{"compound": "(2×2)-O_hcp/Ru(0001) at θ_O = 0.25", "system": "P atom (bonded to 3 H, and to Ru of the surface) of intact adsorbed PH3, coverage 0.99 per nm²", "method": "r2SCAN ΔSCF on r2SCAN+rVV10 geometries", "remark": "not checked against measurements; at best metastable, as a reacted form is lower", "core-level P 2p3/2 binding-energy shift (relative to P bonded to 3 H in gaseous PH3, after adding the adsorbate-free surface's work function) [eV]": -1.33, "initial-state part of the P 2p3/2 shift (relative to P bonded to 3 H in gaseous PH3, after adding the adsorbate-free surface's work function) [eV]": 1.82, "final-state (screening) part of the P 2p3/2 shift (relative to P bonded to 3 H in gaseous PH3, after adding the adsorbate-free surface's work function) [eV]": -3.15}